{"compound": "hcp Ti", "system": "-1.6% biaxial strain parallel to (0001)", "method": "GFN1-xTB (tight binding)", "lowest optical phonon at the zone centre (negative if imaginary) [cm⁻¹]": 149.3}